DFT results

alpha-cristobalite SiO2 (101) surface carrying 4.9 × 10¹⁴ single silanols/cm², band of the antisymmetric N-C stretch of CH3 bonded to N (mixed with the rock of CH3 bonded to N; the higher in wavenumber of 2 such; one mode per cell) at the reacting site after the step O-HfCl3* + Me2NNH2 → O-HfCl2(NHNMe2)* + HCl (earlier: HfCl4 binds at O-H and loses Cl as HCl), in-plane cell area of 1.6 nm² by DFT (PBEsol) (remark: the product may have lower forms) => mean bond length ⟨r⟩ of the stretching bonds 1.465 Å